Task: estimate the HSE06 ΔSCF on r2SCAN+rVV10 geometries result for a C atom (bonded to 2 H, N and C) of intact adsorbed HNEtMe on a-HfO2 (6.7 OH/nm²) (coverage 0.84 per nm²) (remark: its lab check passed, but had no case like this; one small patch, and a learned potential made the glass).
Answer: E_B(C 1s) (adsorbate-free surface E_vac = 0, calibrated to one experimental line) 290.73 eV

Task: estimate the r²SCAN result for Ta on Hf's site near the interface of amorphous HfO2 on amorphous SiO2 (0.1 Å into the amorphous HfO2 from interface 2, at a site bonded to 7 O, Fermi level at the VBM of amorphous HfO2, against bcc Ta and hcp Hf) (remark: one site in one model; includes a wider rearrangement of the stack; not converged with the cell's size; not checked against measurements).
Answer: formation energy of the defect with charge q = -2 10.48 eV, formation energy of the defect with charge q = -3 14.32 eV and formation energy of the defect with charge q = -4 18.94 eV

Q: What does transition-state theory on r2SCAN+rVV10 give for the ligand transfer F* + HCOOH → HCOO* + HF, which hands HCOO to a top Si atom (originally bonded to 3 O and 1 F) on SiO2(101) (α-cristobalite) with 4.9 F nm⁻² (1.63 nm² cell) (remark: this method missed its lab check on barriers; the products lie above the transition state)?
A: The log10 of the reaction rate per free site (s⁻¹) from the gas at 1 Torr and 150 °C is -3.9, the log10 of the reaction rate per free site (s⁻¹) from the gas at 1 Torr and 250 °C is -3.1, the log10 of the reaction rate per free site (s⁻¹) from the gas at 1 Torr and 350 °C is -2.4, the log10(k/s⁻¹) from the adsorbed state at 150 °C is 2.0, the log10(k/s⁻¹) from the adsorbed state at 250 °C is 3.7 and the log10(k/s⁻¹) from the adsorbed state at 350 °C is 4.9.

Q: What does r²SCAN give for an interstitial Na atom (Na_i) in beta-silicon nitride (charge +1) (remark: rough, as an atom is too loosely held to be harmonic)?
A: The Na self-force constant along the softest principal axis is 0.5 eV/Å², the middle eigenvalue of the on-site force-constant matrix of Na is 7.1 eV/Å² and the on-site spring constant k_max of sodium in the direction of greatest stiffness is 7.1 eV/Å².

Q: What does rev-vdW-DF2//r2SCAN+rVV10 give for the removal of one surface atom as Ag(g) on initially bare Ag(111), after adsorbing 1.2 Br per nm² (0.86 nm² cell) (remark: not checked against measurements; an upper bound)?
A: The lowest removal energy found among the sites, with any ligands supplied by the surface is 3.14 eV.

Q: What does a collision-limit estimate on ωB97M-V//PBE0-D3(BJ) give for the gas-phase reaction VO(OiPr)3 → VO(OiPr)2 + OiPr (remark: not checked against measurements; unsure, as CCSD(T) disagrees)?
A: The upper bound on log10(k∞/s⁻¹) at 200 °C is -16.2, the upper bound on log10(k∞/s⁻¹) at 300 °C is -9.6 and the upper bound on log10(k∞/s⁻¹) at 400 °C is -5.0.

Task: estimate the r2SCAN ΔSCF on r2SCAN+rVV10 geometries result for a Cl atom (bonded to 3 W of the surface) of reacted SiMe3Cl (split into C3H9Si (on O) and Cl (on W)) on W(110)-(2×1) with 0.5 ML of O in threefold hollow sites (coverage 0.88 per nm²) (remark: its lab check passed, but had no case like this; other products may be lower).
Answer: Cl 2p3/2 core-level binding energy (CLBE, Fermi-level reference, aligned to one measured peak) 199.20 eV

Q: What does TASK on r2SCAN geometries give for cerium-doped rutile GeO2 (P42/mnm), 4.17% Ge-site substitution, 1.5×10²¹ cm⁻³ (periodic array of neutral dopants, at the undoped r2SCAN lattice, site symmetry mmm, no spin-orbit coupling) (remark: not checked against measurements; another form is close in energy, and other methods may prefer it)?
A: The free-carrier-to-dopant ratio n_free/N_dop (carriers in host bands) is 0.00.

Q: What does HSE06 give for an Au-for-Hf substitution (Au_Hf) in ordered Hf0.5Zr0.5O2 (No. 7) (polar orthorhombic phase, Hf and Zr in alternate (001) planes, charge 0, spin 1/2, about C1 symmetry, nucleus: O with 2 Zr at 2.07 to 2.16 Å and 1 Hf at 2.12 Å, 4.45 Å from the atom with the most spin)?
A: The ¹⁷O Fermi contact term is -17.2 MHz, the A_dip(¹⁷O) (A∥ = A_iso + 2A_dip) is -7.28 MHz, the quadrupolar coupling constant χ of oxygen-17 is -1.62 MHz, the asymmetry of the EFG tensor is 0.61, the ∫(ρ↑ − ρ↓) dV over the atom's Voronoi cell is 0.045 electrons and the local s-channel spin population (PAW-sphere projection) is 0.002 electrons.

Q: What does r2SCAN + one-dimensional multiphonon theory with HSE06 coupling give for a Si–Mg defect pair (Si_C–Mg_Si) in 4H-silicon carbide (on the hexagonal site of Si and the quasi-cubic site of C, net spin 1 μB at charge +1 and 0 μB at charge 0, in a metastable form at charge 0) (remark: it has rearranged away from the named sites; one charge is never the lowest (negative U); other routes probably dominate; such values missed their lab check badly, and real capture can be far faster)?
A: The direct multiphonon electron capture cross-section at 300 K, charge state +1 is 2.8e-22 cm².

Task: estimate the PBEsol on HSE06 geometries result for a vanadium-for-Ti substitution in anatase titanium dioxide (charge -1, spin 1, about C2v symmetry, nucleus: Ti with 6 O at 1.93 to 2.01 Å, 3.0 Å from the atom with the most spin, mean of 2 alike) (remark: not checked against measurements).
Answer: C_Q(⁴⁷Ti) 2.11 MHz

Q: What does r2SCAN+rVV10//rev-vdW-DF2 give for the reaction Hf(N(CH3)2)3(NH3)(Cp)* → Hf(N(CH3)2)2(NH3)(Cp)* + N(CH3)2* on Hf/N-terminated HfN(100) (remark: this method puts whole depositions too far uphill)?
A: The reaction energy for separately adsorbed reactants and products is -0.81 eV.

Q: What does rev-vdW-DF2 give for the band of the antisymmetric C-H stretch of CH3 bonded to Si (6 modes per cell) at the reacting site after the step Ge-H* + SiMe3(NMe2) → Ge-SiMe3* + HNMe2 on Ge(111):H with one H on every atop site (1.2 nm² cell) (remark: not checked against measurements; the product may have lower forms)?
A: The surface-normal component of the infrared intensity per cell is 13 km/mol.

Q: What does r2SCAN ΔSCF on r2SCAN+rVV10 geometries give for a surface Co atom (bonded to H and 7 Si, and to C of the adsorbate; 0.4 Å below the adsorbate-free surface's top heavy atom) beside intact adsorbed NiCp2 on CoSi2(111) (bare, Si-Co-Si termination) (coverage 0.91 per nm²) (remark: its lab check passed, but had no case like this; partly dissociated, with a bond stretched by over 18%)?
A: The ΔE_B(Co 2p3/2) relative to the substrate line is -0.09 eV, the initial-state Co 2p3/2 chemical shift referenced to the substrate signal is 0.06 eV and the final-state relaxation term in BE(Co 2p3/2) − BE(substrate Co 2p3/2) is -0.15 eV.

Q: What does rev-vdW-DF2 give for the band of the O-H stretch of OH bonded to Ga (one mode per cell) at the reacting site before the step O-SiH3* + H2O → O-SiH2(OH)* + H2 (earlier: SiH3(NiPr2) binds at O-H and loses NiPr2 as HNiPr2) on amorphous InGaZnO4 with a surface OH density of 6.9 nm⁻² (1.2 nm² cell) (remark: one small patch, and a learned potential made the glass)?
A: The average length of the bonds undergoing the stretching vibration is 0.973 Å.

Task: estimate the r²SCAN result for a Ti-for-Zr substitution (Ti_Zr) in zirconium disilicide (No. 63).
Answer: net Bader charge of titanium 1.32 e, local magnetic moment on Ti 0 Bohr magnetons, V_rel -6.5 Å³ and shortest titanium-silicon distance 2.67 Å